DFT results

[mTASK] GaAl5As6 [P-4m2, #115], neutral Ga on the Al site (GaAl) (site 2 of 3), 48-atom supercell: optical absorption threshold at 10 per micron = 3.725 eV, power reflection coefficient at 589 nm = 21.71 %, refractive index n (λ = 589 nm) = 2.745, extinction coefficient k at 589 nm = 0.000, refractive index n (λ = 193 nm) = 2.081, extinction coefficient k at 193 nm = 2.894
[TASK] Pb3PdO4 [I4/mmm, #139]: optical absorption threshold at 10 per micron = 1.881 eV, power reflection coefficient at 589 nm = 36.99 %, refractive index n (λ = 589 nm) = 3.919, extinction coefficient k at 589 nm = 0.826, refractive index n (λ = 193 nm) = 1.954, extinction coefficient k at 193 nm = 1.673
[r2SCAN] CsTlCdTiO4 [I-4, #82]: optical absorption threshold at 10 per micron = 3.584 eV, power reflection coefficient at 589 nm = 13.62 %, refractive index n (λ = 589 nm) = 2.170, extinction coefficient k at 589 nm = 0.000, refractive index n (λ = 193 nm) = 2.087, extinction coefficient k at 193 nm = 1.187
[HSE06] ordered Hg0.4Mg0.6Se0.6Te0.4 [Cm, #8]: optical absorption threshold at 10 per micron = 2.392 eV, power reflection coefficient at 589 nm = 23.92 %, refractive index n (λ = 589 nm) = 2.878, extinction coefficient k at 589 nm = 0.306, refractive index n (λ = 193 nm) = 2.140, extinction coefficient k at 193 nm = 1.780
[PBEsol] SrZrO3 [Pnma, #62]: optical absorption threshold at 10 per micron = 4.234 eV, power reflection coefficient at 589 nm = 15.00 %, refractive index n (λ = 589 nm) = 2.264, extinction coefficient k at 589 nm = 0.000, refractive index n (λ = 193 nm) = 2.315, extinction coefficient k at 193 nm = 1.518
[M06-2X] Ag2CdSnS3Se [Cm, #8]: optical absorption threshold at 10 per micron = 3.981 eV, power reflection coefficient at 589 nm = 14.52 %, refractive index n (λ = 589 nm) = 2.232, extinction coefficient k at 589 nm = 0.000, refractive index n (λ = 193 nm) = 2.602, extinction coefficient k at 193 nm = 0.509
[PBEsol] ordered Sr0.25Ca0.75ZrO3 [Pm, #6]: optical absorption threshold at 10 per micron = 4.362 eV, power reflection coefficient at 589 nm = 15.04 %, refractive index n (λ = 589 nm) = 2.267, extinction coefficient k at 589 nm = 0.000, refractive index n (λ = 193 nm) = 2.172, extinction coefficient k at 193 nm = 1.540
[HSE06] RaNaAgSiS4 [C2, #5]: optical absorption threshold at 10 per micron = 4.241 eV, power reflection coefficient at 589 nm = 16.08 %, refractive index n (λ = 589 nm) = 2.339, extinction coefficient k at 589 nm = 0.000, refractive index n (λ = 193 nm) = 2.622, extinction coefficient k at 193 nm = 1.525